Computed values

HSE06 hybrid DFT predicts that MoAl4 in Cm, #8 (r²SCAN meta-GGA geometry, axes labelled b, a, c from longest to shortest) has a product ρλ of resistivity and mean free path (constant mean free path, from the conductivity's mean over directions) of 37.5 ×10⁻¹⁶ Ω m².